Calculated properties

| formula | space group | functional | result |
|---|---|---|---|
| GdAmV2O8 | I-4m2 | DFT (r2SCAN) | hole mass (along c) 15 m_e |
| Bi$_{2}$Sn$_{3}$Te$_{6}$ | No. 166 | r²SCAN+rVV10 | electron mass (in the ab plane) 0.19 m_e; electron mass (along c) 0.76 m_e |
| Na2CeSbS4 | P2/m | DFT (r2SCAN) | energy above hull 33 meV/atom; cohesive energy 3.98 eV/atom; density 3.79 g/cm³; formation energy with spin-orbit coupling -1.412 eV/atom |
| Ni$_{14}$GaP | No. 123 | DFT (r2SCAN) | mean Bader charge (Ni) 0.00 e; mean Bader charge (Ga) 0.44 e; mean Bader charge (P) -0.39 e |
| Ti$_{8}$CrBi$_{2}$ | No. 71 | DFT (r2SCAN) | states at the Fermi level 0.66 per eV per atom |
| ThPb$_{3}$ | No. 221 | DFT (r2SCAN) | plasma frequency 6.49 eV; rms Fermi velocity 7.66 ×10⁵ m/s; resistivity times mean free path 9.63 ×10⁻¹⁶ Ω m² |
| W$_{2}$Ni$_{3}$Ir$_{4}$ | No. 12 | DFT (r2SCAN) | mean Bader basin volume (W) 12.5 Å³; mean Bader basin volume (Ni) 10.3 Å³; mean Bader basin volume (Ir) 16.0 Å³ |
| TaHPo2 | R3m | r²SCAN+rVV10 | nearest neighbours (Ta–H) 2.12 Å; nearest neighbours (H–Po) 2.91 Å; nearest neighbours (Ta–Po) 2.91 Å |
| ScIrGa$_{4}$Al | No. 123 | DFT (r2SCAN) | states at Fermi level with spin-orbit coupling 0.29 per eV per atom |
| HgBeTe2 | Cm, #8 | r²SCAN+rVV10 | distance to the next valence band 0.24 eV |
| Na$_{2}$BaFeV$_{2}$O$_{8}$ | No. 12 | r²SCAN+U | electron density of states mass 2.6 m_e; effective density of conduction states at 300 K 1e+20 per cm³; distance to the next conduction band of its spin 0.17 eV; distance to the conduction bottom of the other spin 0.20 eV; hole mass 3.5 m_e; hole density of states mass 2.2 m_e |
| Ta$_{3}$Ru | No. 223 | DFT (r2SCAN) | formation energy -0.30 eV per atom |
| SrAg3Ge | P4/nmm | DFT (r2SCAN) | colour CIELAB (L*) 85; colour CIELAB (a*) -3; colour CIELAB (b*) 2; colour CIELAB (C*) 4 |
| YHf$_{2}$Ir$_{2}$ | No. 139 | DFT (r2SCAN) | bulk modulus 149 GPa |
| Au$_{5}$In$_{4}$Sn | No. 87 | DFT (r2SCAN) | reflectance (450 nm) 85 %; reflectance (550 nm) 85 %; reflectance (633 nm) 83 %; reflectance (650 nm) 83 % |
| GdAcO$_{3}$ | No. 62 | DFT (r2SCAN) | sizes of spin moments (with spin-orbit coupling, Gd) 6.81 μB |
| Tl$_{2}$GeBr$_{2}$F$_{2}$ | No. 139 | DFT (r2SCAN) | distance to the next valence band 2.04 eV |
| LaYAl$_{3}$ | No. 63 | DFT (r2SCAN) | field gradient Vzz (La) -2.35 ×10²¹ V/m²; field gradient's asymmetry (La) 0.87; quadrupole coupling size (La) 11.7 MHz; highest NQR line (La) 2.30 MHz; field gradient Vzz (Y) -2.50 ×10²¹ V/m²; field gradient's asymmetry (Y) 0.34 |
| Ca$_{3}$Ni$_{2}$Ge$_{3}$ | No. 63 | DFT (r2SCAN) | nearest neighbours (Ni–Ge) 2.39 Å; nearest neighbours (Ca–Ge) 2.96 Å |
| In$_{2}$PaBr$_{4}$Cl$_{2}$ | No. 12 | r²SCAN+rVV10 | other spins edge below the valence band top 1.88 eV; other spins edge above the conduction band bottom 0.40 eV |
| BaCrCoP$_{2}$ | No. 119 | DFT (r2SCAN) | permittivity at 633 nm (ε1) 6.8; permittivity at 633 nm (ε2) 13 |
| TiGeO$_{3}$ | No. 148 | r²SCAN+U+rVV10 | field gradient Vzz (Ti) 1.71 ×10²¹ V/m²; field gradient's asymmetry (Ti) 0.00; quadrupole coupling size (Ti) 10.2 MHz; highest NQR line (Ti) 2.18 MHz; field gradient Vzz (Ge) -13.7 ×10²¹ V/m²; field gradient's asymmetry (Ge) 0.00 |
| Rh$_{2}$IrGa$_{8}$ | No. 12 | DFT (r2SCAN) | shear modulus 49.4 GPa; Young's modulus 132 GPa; Poisson ratio 0.33; density 9.17 g/cm³; hydrostatic bulk modulus 130 GPa; universal anisotropy index 0.23 |
| AlGeTe | No. 166 | r²SCAN+rVV10 | shear modulus 21.0 GPa; Young's modulus 51.7 GPa; Poisson ratio 0.23; density 4.47 g/cm³; hydrostatic bulk modulus 28.7 GPa; universal anisotropy index 1.8 |